With PBEsol on HSE06 geometries, we obtain for a complex of sodium at the magnesium position and a vacancy on the magnesium sublattice in periclase (MgO) (charge 0, spin 3/2, about Cs symmetry, nucleus: O with 6 Mg at 2.07 to 2.14 Å, 5.83 Å from the atom with the most spin) a ¹⁷O A_iso of -0.53 MHz, an electron–nuclear dipolar coupling constant T for ¹⁷O (A∥ = A_iso + 2T) of -2.33 MHz, a ¹⁷O nuclear quadrupole coupling e²Qq/h of -0.75 MHz and a Voronoi spin population of the atom of 0.045 electrons. With PBEsol on HSE06 geometries, we obtain for a complex of niobium at the zirconium position and an interstitial fluorine atom in monoclinic ZrO₂ (charge +1, spin 1/2, about C1 symmetry, nucleus: O with 3 Zr at 2.07 to 2.17 Å and 1 O at 2.25 Å, 2.25 Å from the atom with the most spin) (remark: a lower, rearranged state exists) a ¹⁷O A_iso of -35.5 MHz, an electron–nuclear dipolar coupling constant T for ¹⁷O (A∥ = A_iso + 2T) of -35.4 MHz, a ¹⁷O nuclear quadrupole coupling e²Qq/h of -3.16 MHz and a Voronoi spin population of the atom of 0.224 electrons. Calculations on Mg on Ti's site next to interstitial H in anatase TiO2 (I41/amd) (charge 0, spin 1/2, about Cs symmetry, nucleus: O with 3 Ti at 1.91 to 2.00 Å, 2.7 Å from the atom with the most spin, mean of 2 alike) with DD-PBE0 on HSE06 geometries (remark: this charge is never the stable one) yield a ¹⁷O A_iso of -8.86 MHz, an electron–nuclear dipolar coupling constant T for ¹⁷O (A∥ = A_iso + 2T) of -7.31 MHz, a ¹⁷O nuclear quadrupole coupling e²Qq/h of -1.11 MHz and a Voronoi spin population of the atom of 0.042 electrons. With PBEsol on HSE06 geometries, we obtain for a complex of lanthanum at the zirconium position and a vacancy on the oxygen sublattice in zircon-type ZrSiO₄ (charge -2, spin 1/2, about Cs symmetry, nucleus: O with 1 Si at 1.62 Å, 1 Zr at 2.10 Å and 1 La at 2.47 Å, 5.19 Å from the atom with the most spin, mean of 2 alike) a ¹⁷O A_iso of -5.76 MHz, an electron–nuclear dipolar coupling constant T for ¹⁷O (A∥ = A_iso + 2T) of -0.86 MHz, a ¹⁷O nuclear quadrupole coupling e²Qq/h of -3.40 MHz and a Voronoi spin population of the atom of 0.018 electrons. With hybrid DFT (HSE06), we obtain for ruthenium at the aluminum position in alpha-Al₂O₃ (charge +2, spin 3/2, about C3 symmetry, nucleus: O with 4 Al at 1.85 to 2.00 Å, 3.48 Å from the atom with the most spin, mean of 3 alike) a ¹⁷O A_iso of -0.69 MHz, an electron–nuclear dipolar coupling constant T for ¹⁷O (A∥ = A_iso + 2T) of -0.57 MHz, a ¹⁷O nuclear quadrupole coupling e²Qq/h of 2.28 MHz, an electric field gradient asymmetry parameter of 0.52, a Voronoi spin population of the atom of 0.005 electrons and an integrated p spin density inside the atomic PAW sphere of 0.005 electrons. With PBEsol on HSE06 geometries, we obtain for yttrium at the hafnium position in ordered Hf₀.₅Zr₀.₅O₂ (Pc) (polar orthorhombic phase, Hf and Zr in alternate (001) planes, charge +1, spin 1, about C1 symmetry, nucleus: O with 2 Zr at 2.06 to 2.36 Å, 1 Hf at 2.17 Å and 1 O at 2.29 Å, 2.8 Å from the atom with the most spin) (remark: a lower, rearranged state exists; the defect's images may have set the spin's place) a ¹⁷O A_iso of -13.8 MHz, an electron–nuclear dipolar coupling constant T for ¹⁷O (A∥ = A_iso + 2T) of -28.4 MHz, a ¹⁷O nuclear quadrupole coupling e²Qq/h of -5.69 MHz and a Voronoi spin population of the atom of 0.375 electrons. Calculations on a complex of tin at the hafnium position and yttrium at the hafnium position in baddeleyite-type HfO₂ (charge +1, spin 1, about C1 symmetry, nucleus: O with 3 Hf at 2.15 to 2.20 Å and 1 O at 2.25 Å, 4.55 Å from the atom with the most spin) with DD-PBE0 on HSE06 geometries yield a ¹⁷O A_iso of -26.2 MHz, an electron–nuclear dipolar coupling constant T for ¹⁷O (A∥ = A_iso + 2T) of -47.6 MHz, a ¹⁷O nuclear quadrupole coupling e²Qq/h of -9.79 MHz and a Voronoi spin population of the atom of 0.595 electrons. With r2SCAN on HSE06 geometries, we obtain for Al on Y's site next to interstitial O in cubic Y2O3 (Ia-3) (charge +1, spin 1/2, on the Y site with 6 O at a mean 2.28 Å, about C1 symmetry, nucleus: O with 1 Al at 1.94 Å and 3 Y at 2.33 to 2.51 Å, 3.04 Å from the atom with the most spin) (remark: this charge is never the stable one; in a test radical the isotropic part was over 25% off the all-electron value) a ¹⁷O A_iso of -3.25 MHz and an electron–nuclear dipolar coupling constant T for ¹⁷O (A∥ = A_iso + 2T) of -4.02 MHz.